First-principles data

[MACE-MPA-0+D3(BJ) (machine-learned potential)] rhombohedral ScSbSe2Te in No. 160: frequency of the lowest Γ-point optical mode (negative values denote imaginary frequencies) = 56.40 cm-1